Calculations on the reaction O-[C4H12NSi]* + Hf(OtBu)4 → O-Hf(OtBu)3* + [C4H12NSi]OtBu (Hf(OtBu)4 = tetrakis(tert-butoxo)hafnium) at a full inhibitor layer of bis(dimethylamino)dimethylsilane (bound by SiMe2(NMe2)2 + H* → SiC4H12N* + C2H7N; 1.7 per nm²) on amorphous HfO2 surface bearing 6.7 OH groups per nm² (A = 1.19 nm², P = 10 Pa) with transition-state theory on ωB97M-V//r2SCAN+rVV10 (remark: not checked against measurements; crowded by its periodic images; from a constrained structure, not a true saddle; one patch of a glass that a learned potential made; the separated products may be too high; with estimated vibrations) yield a log10 of the net rate per site in s⁻¹ at 150 °C, ignoring competing reactions of -15.6, a log10 of the net rate per site in s⁻¹ at 250 °C, ignoring competing reactions of -13.4 and a log10 of the net rate per site in s⁻¹ at 350 °C, ignoring competing reactions of -12.0. With r2SCAN meta-GGA, we obtain for an O atom (neighbours Ga at 1.91 Å (which has 4 O), Ga at 1.95 Å (4 O), Zn at 2.01 Å (4 O), In at 2.29 Å (5 O); 2.62 Å from the defect) at an O vacancy (charge 0; the missing O was bonded to 2 In, 1 Ga and 1 Zn; nearest metals In at 1.4 Å, Ga at 1.6 Å, In at 2.5 Å, Zn at 2.6 Å and Ga at 3.7 Å) in a-InGaZnO (In:Ga:Zn = 1:3:2) (remark: such values missed their lab check; a learned potential made the glass) an oxygen-17 quadrupolar coupling C_Q of -1.58 MHz and an electric-field-gradient (EFG) asymmetry η of 0.77. Calculations on the reaction Ni(tmeda)Cl2(g) + 6 SiH3Cl(g) → NiSi2(s) + tmeda(g) + 4 SiCl2(g) + 9 H2(g) (tmeda: tetramethylethylenediamine) with RPBE//rev-vdW-DF2 (remark: this method missed its lab check, putting depositions too far uphill) yield a reaction energy (electronic) of 3.13 eV, a free energy change of the reaction at 200 °C, 1 bar of each gas of -1.69 eV, a free energy change of the reaction at 300 °C, 1 bar of each gas of -2.57 eV and a free energy change of the reaction at 400 °C, 1 bar of each gas of -3.46 eV. Calculations on amorphous gallium zinc oxide with Ga:Zn = 1:2 with HSE06 hybrid DFT (remark: a learned potential made the glass; this method's gaps are too narrow, to judge by measurements; larger cells give narrower gaps) yield a calculated Eg including tail states of 2.76 eV. With HSE06 hybrid DFT, we obtain for a Si dangling bond (backed by three Si) near the interface of HfO2/nitrided SiO2 on Si(001) (interface 1 (SiO2 on the upper Si(001) face), 1.1 Å into the Si) (remark: one site in one model; this method failed its lab check; includes rebonding) a charge transition level above the Si VBM for 0 → -1, at the fixed geometry of the initial charge state of 1.28 eV, an E_relax after vertical transition (0 → -1) of 0.56 eV and a mass-weighted displacement ΔQ between charge states 0 and -1 of 10.8 amu^½ Å. With DFT (PBEsol), we obtain for cubic rocksalt (B1) GaN with calcium and titanium substituting 8.33% and 8.33% of the cations, respectively (fully relaxed, single Ga40Ca4Ti4N48 SQS) (remark: not checked against measurements) a lattice parameter a of 4.285 angstrom. Calculations on wurtzite GaN with Gd on 25% of the cation sites (stress-free, one quasi-random Ga36Gd12N48 cell, lowest unconstrained path found for polarization reversal in 48 formula units) with r2SCAN+rVV10 (remark: 4f levels left out) yield a transition-state cell volume normalized per cation site of 26.46 Å³, a ratio of lattice constants c/a at the transition state of 1.610 and a calculated band-gap energy (at the transition state) of 1.79 eV. With HSE06 ΔSCF on r2SCAN+rVV10 geometries, we obtain for a Zr atom (bonded to 4 Br) of gaseous zirconium tetrabromide (ZrBr4) (single molecule in vacuum) (remark: its lab check passed, but lacked some of these elements; less sure for a transition metal in a compound) a Zr 3d5/2 core-level shift with respect to Zr bound to 4 Cl atoms in gaseous ZrCl4 of -0.57 eV. Calculations on the 19.1° [111] asymmetric tilt grain boundary (-1 5 -4)/(-1 2 -1) in fcc Ir with RPBE (remark: not checked against measurements) yield an EGB of 1.81 J/m². Calculations on Hf2Si (I4/mcm, no. 140) ((101) single crystal, in-plane transport perpendicular to [11-1], fully diffuse surface scattering (p = 0)) with r2SCAN + a Boltzmann size-effect model (remark: not checked against measurements; its bulk resistivity comes from a calculation that missed its lab check) yield a thin-film resistivity at 295 K and 5 nm thickness of 67.0 micro-ohm cm, a thin-film resistivity at 295 K and 10 nm thickness of 49.3 micro-ohm cm and a thin-film resistivity at 295 K and 20 nm thickness of 39.7 micro-ohm cm. Calculations on monoclinic (P21/c) HfO2 with Ga on 12.5% of the cation sites and Ta on 12.5% of the cation sites (stress-free, one quasi-random Hf24Ga4Ta4O64 cell) with DFT-LDA (remark: not checked against measurements) yield a shortest pseudocubic lattice parameter of 5.010 angstrom, a middle pseudocubic lattice parameter of 5.063 angstrom and a longest pseudocubic lattice constant of 5.217 angstrom. With r2SCAN+rVV10, we obtain for a pristine Si–O bond near the a-SiO2/a-InGaZnO4 interface (structural model 2) (0.8 Å into the amorphous SiO2 from interface 2, total charge 0, reaction: Si-O + H2O → Si-OH + H-O) (remark: one path at one site in one model; an end point may not be fully relaxed; the path dips below its end; not checked against measurements) an energy change of the reaction (products minus reactants) of 0.93 eV. Calculations on the reaction Si-H + HBr → Si-Br + H2 of one molecule with one Si-H bond in amorphous Si36N22C28H54 (SiCN:H, [H] = 39 at.%) (at the bond site of the lowest-energy saddle point identified) with r2SCAN+rVV10 (remark: barely checked against measurements; the glass is a bond-switching model; probably about 0.2 eV too low, to judge by coupled cluster on molecules) yield a reaction barrier measured from the molecule's most stable state beside the bond of 0.69 eV. With ωB97M-V/SMD//B3LYP-D4, we obtain for the third intermediate in the aqueous cleavage of the Si-O bond of Si(OH)F2-OSi(OH)3 (a cluster model of SiO2) by HF2⁻ with NH4⁺ (3 further explicit waters, etchant at 1 mol/L, its parts already together, associative path; at this point: adduct) a Wiberg bond order between the central Si and the leaving O of 0.34, an intrinsic atomic orbital (IAO) charge on the Si center of 1.98 e and a q_IAO(leaving O) of -0.85 e. Calculations on the gas-phase dissociative electron attachment e⁻ + ZnHBr → ZnH⁻ + Br with PBE0-D3(BJ)//ωB97X-D3(BJ) (remark: not checked against measurements) yield a thermochemical threshold at 0 K of 3.26 eV. With r2SCAN meta-GGA, we obtain for the polar Pca2₁ phase of ZrO2 with 6.25 cat.% La and H on 3.12% of anion sites (fully relaxed, single Zr30La2O62H2 SQS) (remark: not checked against measurements) an average high-frequency dielectric constant ε∞ of 5.02. Calculations on a near-interface O vacancy in SiO2/4H-SiC(1-100) (layer: amorphous SiO2, distance from interface 2: 5.5 Å, bonded atoms: 2 Si) with TASK (remark: one site in one model; the same calculation in HSE06 missed its lab check) yield a thermodynamic transition level ε(+2/0) relative to the 4H-SiC valence band maximum of 0.34 eV. Calculations on O_i in an m-ZrO2(010) stack with TiN(001) electrodes on both sides (N = 9.2×10¹³ cm⁻², 2.0 Å from the electrode's outermost plane at interface 1) with r2SCAN meta-GGA (remark: one site in one model; the defect moves or rebonds away from this site; not checked against measurements) yield an E_f at the electrode's EF (O2 molecule reference) of -5.53 eV. With harmonic transition-state theory on optB88-vdW//rev-vdW-DF2, we obtain for the reaction Ta(NH2)* → Ta(NH)* + H* on N-terminated ε-TaN(10-11) (remark: the same calculation in rev-vdW-DF2 missed its lab check on barriers) a log10(kf/s⁻¹) at 200 °C of 4.7, a log10(kf/s⁻¹) at 300 °C of 6.2, a log10(kf/s⁻¹) at 400 °C of 7.3 and a log10 of the backward rate constant in site⁻¹ s⁻¹ at 300 °C and unit coverages of -3.9. With ωB97X-D3(BJ), we obtain for gaseous SiMe2F (name: fluorodimethylsilicon) a Si–C interatomic distance (central atom to ligand) of 1.871 angstrom, a r(Si-F) of 1.620 angstrom, a C–Si–C angle of 112 deg and a C-Si-F bond angle of 107 deg. With ωB97M-V//ωB97X-D3(BJ), we obtain for the gas-phase dissociative ionization e⁻ + Se(vinyl) → Se⁺ + C2H3 + 2 e⁻ (remark: not checked against measurements) a thermochemical threshold at 0 K of 12.91 eV. Calculations on the dissociation of adsorbed CH3OH into adsorbed CH2OH and H on Ru(0001) at an EtCp precoverage of 1.9 nm⁻² (periodic surface cell of 1.59 square nanometres) with harmonic transition-state theory on r2SCAN+rVV10//rev-vdW-DF2 (remark: the same calculation in rev-vdW-DF2 missed its lab check on clean surfaces' barriers; any barrier to entering the layer is left out) yield a decadic logarithm of the reactive sticking coefficient at 300 °C in the absence of blocking by the layer of -3.5. With r2SCAN meta-GGA, we obtain for the Σ99 (771)[1-10] symmetric tilt grain boundary in rock-salt TiN (remark: a lower structure may exist) a site-to-nucleus distance of the largest interstitial site of 2.09 angstrom. With B2GP-PLYP-D3(BJ)//ωB97X-D3(BJ), we obtain for gaseous Rh(CO)(NH3) (name: ammine(carbonyl)rhodium) (remark: not checked against measurements; a ground state's spin is unsure) an IE_ad of 7.11 eV.